First-principles data

r2SCAN+U run on strontium vanadium oxide SrV2O5 (space group Pmmn, #59), (001) surface plane, 2 O termination above Sr, from the bulk band edges finished: ionization energy = 4.46 eV
r²SCAN run on EuFMoO4(010) surface (space group P21/c, #14), O termination above O, from the bulk band edges finished: ionization energy = 8.88 eV
r2SCAN+U+rVV10 run on F2FeN(100) surface (space group C2/m, #12), N termination above N, from the bulk band edges finished: ionization energy = 6.29 eV
r²SCAN run on Ba3SrNb2O9 (space group P-3m1), (01-11) surface, ending in Ba over O, from the bulk band edges finished: ionization energy = 4.07 eV
r²SCAN run on CdCu2S2Se2Sn(100) surface (space group Fmm2, #42), CdSnS2 termination above Cu2Se2, from the bulk band edges finished: ionization energy = 5.11 eV
HSE06 run on anti-bixbyite triberyllium dinitride(110) surface, Be6N4 termination above Be2N, from the bulk band edges finished: ionization energy = 5.86 eV
r²SCAN run on gallium bismuth arsenide Ga8BiAs7 (space group F-43m, #216), (100) surface plane, a half layer of Ga termination above BiAs3, 4 Ga and 4 As, from the bulk band edges finished: ionization energy = 4.17 eV
HSE06 run on NaMn2H2Si3BO11 (space group P-1), (010) surface, ending in O over 2 O, from the bulk band edges finished: ionization energy = 6.14 eV
HSE06 run on S4SeZn5(001) surface (space group I-4m2, #119), a half layer of Zn termination above S, Zn, S, Zn, S, Zn and Se, from the bulk band edges finished: ionization energy = 6.07 eV
HSE06 run on lithium metaarsenate(100) surface (space group C2/c, #15), a half layer of Li termination above O, from the bulk band edges finished: ionization energy = 7.43 eV
HSE06 run on magnesium imide(11-20) surface (space group P6/m, #175), 2 H termination above MgNH, from the bulk band edges finished: ionization energy = 5.47 eV
r2SCAN+U run on BaF2MnO4P(001) surface (space group P21/c, #14), O termination above O (out of BaPO), F, BaP (out of BaPO) and O, from the bulk band edges finished: ionization energy = 7.25 eV
r²SCAN run on barium aluminum borate difluoride(0001) surface (space group P-62c, #190), F termination above Ba, from the bulk band edges finished: ionization energy = 6.37 eV
HSE06 run on bismuth selenide bromide(100) surface (space group Pnma, #62), Se termination above Bi, from the bulk band edges finished: ionization energy = 6.04 eV
r²SCAN run on Ruddlesden-Popper Al2La2O7Sr(101) surface, AlO termination above O, from the bulk band edges finished: ionization energy = 6.00 eV
r²SCAN run on magnesium gallium vanadium nitride Mg2GaVN4 (space group Pmn21, #31), (100) surface plane, a half layer of Mg2N2 termination above GaVN2, Mg2N2 and GaVN2, from the bulk band edges finished: ionization energy = 4.82 eV
HSE06 run on cadmium zinc sulfide CdZn2S3 (space group Cc, #9), (33-1) surface plane, CdZn2S3 termination above CdZn2S3, from the bulk band edges finished: ionization energy = 6.73 eV
r²SCAN run on Cu2ZnSiSeS3 (space group Cm), (001) surface, ending in half a plane of Cu over Se, from the bulk band edges finished: ionization energy = 4.59 eV
r2SCAN+rVV10 run on Ag2CdGeTe4(112) surface (space group I-4, #82), Te termination above Ag2CdGe, from the bulk band edges finished: ionization energy = 5.85 eV
r²SCAN run on cooperite (platinum monosulfide), (001) surface plane, a half layer of Pt termination above S, from the bulk band edges finished: ionization energy = 5.95 eV
HSE06 run on Bi2S2Se(0001) surface (space group R-3m, #166), S termination above Bi, from the bulk band edges finished: ionization energy = 6.57 eV
r2SCAN+rVV10 run on C6H8Cl2O4Pb2 (space group P21/c), (001) surface, ending in Cl (out of HOCl) over PbH (out of PbHCO), half a plane of H, HCl (out of HOCl), O (out of HOCl), half a plane of H, CO (out of PbHCO), C, C, C, C, PbHCO, 2 H, HOCl, HO (out of HOCl) and 2 H, from the bulk band edges finished: ionization energy = 7.41 eV
r²SCAN run on kyawthuite (bismuth antimonate), (11-1) surface plane, O termination above Bi and O, from the bulk band edges finished: ionization energy = 6.54 eV
HSE06 run on stannite Cu2SiTe4Zn(001) surface, a half layer of Cu termination above 2 Te, from the bulk band edges finished: ionization energy = 4.77 eV